subsurface interstitial H under the ferromagnetic Ni(111) surface, most favorable subsurface site in the 2.15–4.3 Å depth range for the most weakly adsorbed atom at a coverage of 10.5 H atoms per nm² (5 per supercell), the rest left on the surface
functional: BEEF-vdW on rescaled rev-vdW-DF2 geometries
remark: the same calculation in rev-vdW-DF2 missed its lab check on pure metals
relative energy (on-surface hydrogen taken as zero): 0.62 eV